rutile SnO2, complex of an aluminum atom occupying a tin lattice site and a gallium atom occupying a tin lattice site, charge -1, spin 1/2, about Cs symmetry, nucleus: Sn with 6 O at 2.04 to 2.11 Å, 3.6 Å from the atom with the most spin by PBEsol on HSE06 geometries (remark: the isotropic part lacks core polarization) -> Fermi contact term of the ¹¹⁹Sn hyperfine interaction 34.5 MHz, anisotropic ¹¹⁹Sn hyperfine coupling constant b (A∥ = a + 2b) -0.41 MHz